DFT results

Fe3Ir4Si [I4/mmm, No. 139] by PBEsol+SOC (remark: not the ground state) => net magnetization 1.02 μB/atom
CuAl2S3I [Cm, No. 8] by vdW-DF-C09 => directionally averaged hole effective mass (harmonic mean) 1.111 m0
Au5Ag4Sn [P3m1, No. 156] by MS-PBEl (remark: doubtful: it includes the strain energy of another functional's geometry) => formation energy from the elements 0.06 eV/atom
Ti8V3CrIr4 [Pm-3m, No. 221] by PET-OMat-S (machine-learned potential) => V/N 14.9 Å^3/atom